1. the reaction AlI2* → AlI* + I* on Cu(111): harmonic transition-state theory on RPBE//rev-vdW-DF2 (remark: the saddle has no imaginary mode on a rigid slab) log10 of the forward rate constant in s⁻¹ (200 °C) 12.3, log10 of the forward rate constant in s⁻¹ (300 °C) 12.3, log10 of the forward rate constant in s⁻¹ (400 °C) 12.3, log10 of the backward rate constant in s⁻¹ (300 °C, per site at unit coverages) 11.3